Calculated properties

Cr1 O5 Ti1 (Cc) by r2SCAN → rigidity modulus 34 GPa, Young's modulus 80 GPa
Mn2 O6 Sn1 (P$\bar{3}$1m) by r2SCAN → rigidity modulus 124 GPa, Young's modulus 314 GPa
Ba2 Cs1 Li1 Nb2 O10 Ti1 (C2/m) by r2SCAN → rigidity modulus 42 GPa, Young's modulus 104 GPa
Ba6Lu2Al4O15 (P2/c) by r2SCAN → rigidity modulus 63 GPa, Young's modulus 158 GPa
Ge2 Sc1 Y1 (Amm2) by r2SCAN+rVV10 → rigidity modulus 62 GPa, Young's modulus 152 GPa
C3 Hf2 N2 Ti1 Zr2 (Cm) by r2SCAN → rigidity modulus 190 GPa, Young's modulus 456 GPa
Al3 Ga5 Ge1 O14 (R3) by r2SCAN → rigidity modulus 96 GPa, Young's modulus 244 GPa
Bi8 Pb1 Sc7 Te24 (R3m) by r2SCAN+rVV10 → rigidity modulus 16 GPa, Young's modulus 41 GPa
Al1 Hf2 Mn1 Nb5 O24 Sc3 (P$\bar{1}$) by r2SCAN → rigidity modulus 61 GPa, Young's modulus 163 GPa
Sc2MoSi2 (Immm) by r2SCAN → rigidity modulus 70 GPa, Young's modulus 176 GPa
Na1 S3 Th2 (P$\bar{3}$m1) by r2SCAN → rigidity modulus 27 GPa, Young's modulus 70 GPa
Pr2Ti2O7 (Fd-3m) by r2SCAN → rigidity modulus 100 GPa, Young's modulus 257 GPa